Simulation summary

With r2SCAN on r2SCAN+rVV10 geometries, we obtain for a surface Mo atom (bonded to 10 Mo, and to Si of the adsorbate; 0.1 Å above the adsorbate-free surface's top heavy atom) beside the adsorbed product of the step SiH3* → SiH2* + H* (earlier: SiH4 dissociates at its bond to H) on pristine Mo(110) (adsorbed at an areal density of 0.89/nm²) (remark: the product may have lower forms) a ground-state partial charge on Mo from Bader analysis of 0.08 e and an atoms-in-molecules (AIM) charge on Mo with the core vacancy present and its charge counted of -0.36 e.